Calculated properties

Compound, System, Method, Remark, "log₁₀ of the net reaction rate per surface site (s⁻¹) at 150 °C, side reactions ignored", "log₁₀ of the net reaction rate per surface site (s⁻¹) at 250 °C, side reactions ignored", "log₁₀ of the net reaction rate per surface site (s⁻¹) at 350 °C, side reactions ignored", "log₁₀ of the net reaction rate per surface site (s⁻¹) at 450 °C, side reactions ignored"
methylated a-SiO₂ (SiOCH model) with 2.8 Si-CH₃ and 1.4 OH per nm², "reaction O-H* + Ru(tmm)(CO)3 → O-Ru(CO)3(tmm·H)* (Ru(tmm)(CO)3 = tricarbonyl(trimethylenemethane)ruthenium), cell footprint 1.45 nm², gas pressure set to 10 Pa", transition-state theory on r2SCAN+rVV10, "this method missed its lab check on sticking probabilities; one patch of a glass that a learned potential made; the product can fall back, so it assumes a further step that takes 1 s; the saddle may be that of another motion; the slab may have a lower form", -6.7, -7.0, -8.0, -8.8